First-principles data

1. Ag (Fm-3m): DFT (r2SCAN) N(E) within ~0.4 eV of E_F 0.272 states/eV per atom, isotropic shear modulus μ (Hill approximation) 30.27 GPa, Hill-averaged Young's modulus 82.76 GPa, elastic stiffness c11 125.5 GPa, elastic stiffness c12 92.99 GPa, elastic stiffness c44 45.80 GPa [expt.: shear modulus = 30 GPa (fcc), Young's modulus = 79 GPa (polycrystal, 291 K, worked, static or longitudinal vibrations), C11 = 122 GPa (cubic, single crystal, 298 K, adiabatic), C12 = 93.7 GPa (single crystal, 300 K, adiabatic), C44 = 46 GPa (cubic, single crystal, 298 K)]
2. AlSb (Cmcm), (100) surface, 5.5 Å film: PBE+D4+SOC (remark: doubtful) N(E) within ~0.2 eV of E_F 0.469 states/eV per atom
3. Nb₂TiCN₂ (I4mm, No. 107), oxygen-on-nitrogen substitution (O_N) (next to 5 Nb and 1 Ti), 25% O doping: DFT (PBE) a-axis length 3.118 Å, c-axis lattice parameter 13.19 Å, mean dopant-site bond length (CN = 6) 2.256 Å, volume change per atom 0.665 %
4. PtNiF4 (Cmmm), Cu substituting for Ni, 1 in 4: DFT (PBEsol) net spin magnetisation per cell 0.992 μB, maximum spin magnetic moment on a single atom 1.407 μB
5. In₂AlSc₃N₆ (C2/m, No. 12): vdW-DF-cx (remark: doubtful: it includes the strain energy of another functional's geometry) formation energy per atom -1.19 eV atom⁻¹
6. LiBC₅(010) slab (Amm2, No. 38), film thickness 11.5 Å: PET-OMAD-S (machine-learned potential) surface energy per unit area 3.60 J/m2
7. bismuth antimonide (BiSb) (P2/m, No. 10), (001) face, film thickness 6.4 Å: DFT (PBEsol) (remark: doubtful: the k-points may have missed a band edge, or a crossing of bands) EA 3.72 eV
8. Ni₄Pd₂Pt₃Fe₃ (Pmm2, No. 25), manganese-on-nickel substitution (Mn_Ni) (site 4 of 4), 25% Mn doping: DFT (r2SCAN) N(E) within ~0.4 eV of E_F 0.657 states/eV per atom, degree of spin polarisation around E_F -45.84 %, net spin magnetisation per cell 17.89 μB, maximum spin magnetic moment on a single atom 3.922 μB
9. Al₆As₅P (Cm, No. 8): GFN1-xTB (tight binding) isotropic shear modulus μ (Hill approximation) 29.60 GPa, Hill-averaged Young's modulus 77.58 GPa, highest Γ-point phonon frequency of the simulation cell 403.2 1/cm, ν (Hill average) 0.310, Vickers hardness H_V from an empirical formula 4.470 GPa, longitudinal wave velocity of the polycrystalline aggregate 5.438 km s⁻¹
10. ordered In₀.₅Ga₀.₅S₀.₅Se₀.₅ (R3m, No. 160), atomically thin sheet, layer number N = 1: PET-OMAD-S+D3(BJ) (machine-learned potential) formation energy per atom -0.45 eV atom⁻¹
11. lithium indium telluride (LiInTe₂) (P3m1, No. 156), (112̄0) face, film thickness 4.5 Å: PBE+D3(BJ) (remark: doubtful: it includes the strain energy of another functional's geometry) surface energy per unit area 0.34 J/m2
12. GeC₂O₆ (C222, No. 21): HSE06@PBE calculated VBM–CBM gap 6.06 eV